Simulation summary

Formula & Symmetry & System & Functional & Remark & Hole effective mass (harmonic mean over directions) [m₀] \\
\hline
GaNbC2 & P63mc, hexagonal & +3% biaxial strain parallel to (11-20) & PBE & doubtful: the gap is so narrow that the bands may be inverted & 0.853 \\